Calculated properties

the reaction Ru(tmm)(CO)3* + O* → Ru(CH2C(CH)CH2)(CO)3* + OH* on Ru(0001) precovered with 10.1 O per nm², 1.59 nm² cell, tmm: trimethylenemethane
functional: rev-vdW-DF2
remark: this method missed its lab check on clean surfaces' barriers; the clean surface's cell may differ in width
ΔEa,app (covered − clean), with gas-phase reference states: 2.86 eV

α-Al2O3 in R-3c, Gd substitutional on Al (Gd_Al), chemical potentials referenced to the elemental phases
functional: HSE06 hybrid DFT
remark: the guest's 4f shell is frozen; not checked against measurements
midgap formation energy: 1.82 eV
most stable charge state with the Fermi level at midgap: 0.00 e
E_form at the VBM (q = +2): 0.97 eV
E_form at the VBM (q = +1): 1.35 eV
E_form at the VBM (q = 0): 1.82 eV

anatase modification of TiO2, (100)-oriented single-domain I41/amd film, biaxial misfit strain um = 0%, crystal axes of parent anatase, 0 K, fixed-strain boundary conditions
functional: r2SCAN+rVV10 with PBEsol's Born charges and ε∞
remark: this method missed its lab check
effective out-of-plane k value over ±1 MV/cm: 57.4
out-of-plane induced polarization at 1 MV/cm: 4.99 μC/cm2
out-of-plane energy storage density at 1 MV/cm: 2.48 J/cm³

aqueous complexation reaction [Ga(NH2OH)(H2O)5]3+ + NH2OH = [Ga(NH2OH)2(H2O)4]3+ + H2O, ligand, in any protonation state: hydroxylamine
functional: PBE0-D3(BJ)/SMD//B3LYP-D4 with 12 explicit outer waters
remark: the same calculation in ωB97M-V/SMD missed its lab check; the method's mean absolute error on like measurements is 2.2 log units
log10 of the association constant at 25 °C: 6.6

F-terminated Si(100)-(2×1) (one F per dimer atom), etch step (*Si)CF3 → *SiF + CF2(g) (CF2 leaving; once the site has reacted with 2 F2; C in place of the reacting Si atom), supercell cross-section 1.18 nm²
functional: HSE06-D3(BJ)//r2SCAN+rVV10 with a ωB97M-V cluster correction
remark: r2SCAN+rVV10 missed its lab check on desorption; may include the relief of strain in an etched pit; other bonds change too
rxn energy (to sep. products): 1.00 eV
desorption energy E_des of the volatile product: 0.29 eV

polar orthorhombic (Pca21) ZrO2 with Y on 6.25% of the cation sites and Nb on 6.25% of the cation sites, clamped to the polar phase's (001) plane at 0% biaxial strain, in its own lowest orientation, one quasi-random Zr28Y2Nb2O64 cell
functional: DFT-LDA
remark: not checked against measurements
energy relative to the polar orthorhombic Pca2_1 film: 0.0 meV per formula unit

clean W(110) surface, surface W atom (bonded to H and 10 W, and to N of the adsorbate; 0.1 Å above the adsorbate-free surface's top heavy atom) beside the adsorbed product of the step aniline → NHPh* + H* (aniline dissociates at a bond to H), surface concentration Γ = 0.88 nm⁻²
functional: r2SCAN ΔSCF on r2SCAN+rVV10 geometries
remark: its lab check passed, but had no case like this; the product may have lower forms
W 4f7/2 XPS peak position on a Fermi-referenced binding-energy scale calibrated with one measured line: 31.41 eV
W 4f7/2 binding energy shift relative to the substrate peak: 0.02 eV
W 4f7/2 XPS shift due to initial-state effects, measured from the substrate's own peak: 0.18 eV
ΔBE_final(W 4f7/2) vs. substrate peak: -0.16 eV

beta-Si3N4 (0001) with 6.0 OH and 6.0 NH groups per nm², reaction C4H12NSi* + H2 → C4H13NSi + H* at a full inhibitor layer of bis(dimethylamino)dimethylsilane (bound by SiMe2(NMe2)2 + H* → SiC4H12N* + C2H7N; 2.0 per nm²), cell footprint 1.50 nm², gas pressure set to 10 Pa
functional: transition-state theory on rev-vdW-DF2//r2SCAN+rVV10
remark: r2SCAN+rVV10 missed its lab check on layers' densities and losses; the slab has a lower form
log10 of the net turnover frequency in s⁻¹ at 150 °C, neglecting competing reactions: -27.4
log10 of the net turnover frequency in s⁻¹ at 250 °C, neglecting competing reactions: -21.6
log10 of the net turnover frequency in s⁻¹ at 350 °C, neglecting competing reactions: -17.7
log10 of the net turnover frequency in s⁻¹ at 450 °C, neglecting competing reactions: -14.8

individual Ag adatom on a bare (-111)-oriented monoclinic HfO2 substrate, adsorption only, no surface reaction
functional: r2SCAN+rVV10
remark: this method missed its lab check
energy released on adsorbing a free atom from vacuum (positive if exothermic): 0.98 eV

free pair of neutral hydrogen and potassium atoms, lowest of the calculated electronic states
functional: scalar-relativistic r2SCAN
highest occupied molecular orbital energy at a separation of 0.25 Å: -2.59 eV
highest occupied molecular orbital energy at a separation of 0.3 Å: -2.88 eV
highest occupied molecular orbital energy at a separation of 0.35 Å: -2.85 eV
highest occupied molecular orbital energy at a separation of 0.4 Å: -2.87 eV
highest occupied molecular orbital energy at a separation of 0.45 Å: -2.89 eV
highest occupied molecular orbital energy at a separation of 0.5 Å: -2.90 eV

thermal ALD of Mo on Mo(110) using Mo(acac)3 and CH3CH(CH3)OH, doses: 10 Pa for 2 s then 100 Pa for 10 s, with 5 s purges, acac: acetylacetonate
functional: a mean-field microkinetic model on r2SCAN+rVV10//rev-vdW-DF2 (worse than guessing on published processes)
remark: this model missed its lab check; the precursor already loosens a ligand as it lands; the model has no sink for the precursor's carbon, so any that stays limits growth; no growth of Mo, with solid C favoured; that may be false, as this functional puts deposition too far uphill
net Mo loading per cycle at T = 200 °C: 0.00 atoms/nm²

a-Ga-Zn-O (cation ratio Ga:Zn = 5:1), Zn atom (bonded to 4 O at 1.91 to 2.04 Å), quenched structure 1, no defects
functional: HSE06 on r2SCAN geometries
remark: such values missed their lab check; a learned potential made the glass
⁶⁷Zn C_Q: 16.8 MHz

bare W(110) versus 4H-SiC(0001), with one H on each top Si atom, initial uptake of tetrakis(dimethylamido)hafnium after the inhibitor aniline (100 Pa; a layer with a one-molecule gap in each cell wherever it stays), precursor at 10 Pa
functional: transition-state theory on optB88-vdW//r2SCAN+rVV10 (no better than guessing on published processes)
remark: r2SCAN+rVV10 missed its lab check on sticking probabilities; first steps on ideal surfaces, not a film's selectivity; this approach missed its lab check on selectivity; uptake on H-terminated SiC is rough; uptake on W(110) may be too high
log10 of the uptake rate on W(110) over that on H-terminated SiC (150 °C): 12.3
log10 of the uptake rate on W(110) over that on H-terminated SiC (250 °C): 11.8
log10 of the uptake rate on W(110) over that on H-terminated SiC (350 °C): 11.3

c-BN, Cl substitutional on N (Cl_N), 1E20 defects/cc, defect charge +2, free-carrier scattering off
functional: r2SCAN + T-matrix and Boltzmann transport
remark: this method missed its lab check on dopants that give free carriers; the defect's scattering is probably a little low
decrease in the lattice contribution to the thermal conductivity at room temperature: 47 %
defect-induced thermal resistivity at room temperature: 1.1 m K/kW

Ru(0001) (clean) vs. a-HfO2 (6.7 OH nm⁻²), initial uptake of tricarbonyl(trimethylenemethane)ruthenium after the inhibitor trimethoxy(propyl)silane (100 Pa; a full layer wherever it stays), precursor partial pressure 10 Pa
functional: transition-state theory on r2SCAN+rVV10 (no better than guessing on published processes)
remark: this method missed its lab check on sticking probabilities; first steps on ideal surfaces, not a film's selectivity; one patch of a glass that a learned potential made; this approach missed its lab check on selectivity; uptake on Ru(0001) may be too high
decadic logarithm of the uptake rate ratio r(Ru(0001))/r(HfO2) at 150 °C: 14.7

Si–Cl bond cleavage in SiH3-Cl by HF in aqueous solution, associative attack at 1 molar etchant, with 3 more water molecules included explicitly
functional: r2SCAN-D4/SMD//B3LYP-D4
remark: this method missed its lab check; rough, as its top isn't a saddle
activation free energy at 25 °C (largest rise from the reactants or any earlier minimum): 40.0 kJ mol⁻¹
log10 of the Eyring rate constant per bond (s⁻¹) at 25 °C and 1 M etchant: 5.8

amorphous phase of InGaZnO4 (270 K/ps quench), Ga atom (bonded to 4 O at 1.84 to 1.91 Å), quenched structure 2, no defects
functional: HSE06 on r2SCAN geometries
remark: such values missed their lab check; a learned potential made the glass; the sign means little, as η is near 1
⁷¹Ga quadrupolar coupling constant C_Q: -18.0 MHz

alpha-quartz SiO2 in P3221, Zr-As pair (Zr_Si–As_Si), defect charge of +1
functional: r2SCAN meta-GGA
remark: such values missed their lab check
O 1s BE(defective) − BE(pristine), initial state only, single atom, higher-valued of 2 kinds of site at 3.0 Å from the defect centre: 2.37 eV
initial-state ΔBE(O 1s) vs. defect-free crystal (single atom at r = 3.1 Å from defect center): 0.47 eV
initial-state ΔBE(Si 2p) vs. defect-free crystal (single atom at r = 3.4 Å from defect center): 1.28 eV
initial-state ΔBE(Si 2p) vs. defect-free crystal (single atom at r = 3.6 Å from defect center): 0.50 eV
initial-state ΔBE(Si 2p) vs. defect-free crystal (single atom at r = 3.9 Å from defect center): 1.17 eV
initial-state ΔBE(Si 2p) vs. defect-free crystal (single atom at r = 4.1 Å from defect center): 0.43 eV

free pair of neutral sodium and tungsten atoms, head-on approach along the lowest potential curve found, at the stated c.m. energy
functional: scalar-relativistic MP2
remark: not checked against measurements
minimum approach distance at an energy of 300 eV: 0.739 Å
minimum approach distance at an energy of 1000 eV: 0.526 Å
minimum approach distance at an energy of 3000 eV: 0.3619 Å

Zn,O-codoped wurtzite AlN with 8.33% of the cation sites occupied by Zn and 8.33% of the anion sites by O, fully relaxed, single Al44Zn4N44O4 SQS, single domain
functional: r2SCAN meta-GGA
remark: the same calculation in r2SCAN+rVV10 missed its lab check
piezoelectric coefficient d33: 5.0 pm/V
piezoelectric coefficient d31: -2.0 pm/V
piezoelectric coefficient d15: -2.7 pm/V
d33,f (clamped film, along c): 3.80 pm/V

gaseous Co(MeCp)H, name: hydrido(methylcyclopentadienyl)cobalt
functional: ωB97X-D3(BJ)
shortest center-to-ligand Co-C distance: 2.184 Å
maximum centre-to-ligand Co–C distance: 2.300 Å
Co–H interatomic distance (central atom to ligand): 1.576 Å
H-Co-MeCp angle: 147 degrees

TiO2 in the rutile structure with Ti partially replaced by Al and Ta (1 and 1, respectively, in 16 formula units), lowest arrangement found, stress-free, space group Fmmm, the ideal rutile cell's axes a ≤ b, single domain at 0 K and fixed strain
functional: DFT-LDA
remark: the same calculation in r2SCAN+rVV10 missed its lab check; functionals disagree over twofold along one direction; undoped rutile TiO2 comes out much too soft
mean static dielectric constant ε0: 177
static k-value in the a direction: 156
static εr along b: 156
static permittivity εc: 221

surface reaction CH3CH(CH)NCHCNC(CH2)CH2(ads) + O(ads) → CH3CH(C)NCHCNC(CH2)CH2(ads) + OH(ads) on Ni(111)
functional: harmonic transition-state theory on r2SCAN+rVV10//rev-vdW-DF2
remark: the same calculation in rev-vdW-DF2 missed its lab check on barriers; its magnetic state may differ from rev-vdW-DF2's
200 °C forward rate constant per site at unit coverages, log10(k/s⁻¹): -1.0
300 °C forward rate constant per site at unit coverages, log10(k/s⁻¹): 1.5
400 °C forward rate constant per site at unit coverages, log10(k/s⁻¹): 3.3
common logarithm of the rate constant of the back reaction in s⁻¹ per site, at 300 °C and unit coverages: 2.0

SiH2F2* → SiH2F* + F* on the Si-terminated TaSi2(10-12) surface
functional: rev-vdW-DF2
remark: not checked against measurements
energy of reaction with all species adsorbed separately: 0.11 eV